DFT results

We ran r²SCAN on Cu2Na in Fd-3m and found that its a-axis lattice constant is 7.151 Å.

We ran GGA-PBEsol on Zn substituting for Ag in AgAl6 in C2/m (1 in 4) and found that its a-axis lattice constant is 9.042 Å, its b is 4.028 Å, its lattice constant c is 6.327 Å, its mean dopant–neighbour distance over the 12 closest atoms is 2.832 Å and its per-atom volume change ΔV/V_0 is -0.710 %.

We ran GGA-PBE on nitrogen-site carbon (site 3 of 4) in AlGa3N4 in P3m1 (1-in-16 replacement) and found that its a-axis lattice constant is 3.195 Å, its lattice constant c is 10.46 Å, its mean dopant–neighbour distance over the 4 closest atoms is 1.974 Å and its per-atom volume change ΔV/V_0 is 0.666 %.

When zirconium-site tantalum in NiCoZrSi2 in I-4m2 (1-in-5 replacement) is calculated with GGA-PBEsol, the a-axis lattice constant is 3.673 Å, the lattice constant c is 9.726 Å, the mean dopant–neighbour distance over the 16 closest atoms is 2.936 Å and the per-atom volume change ΔV/V_0 is -1.373 %.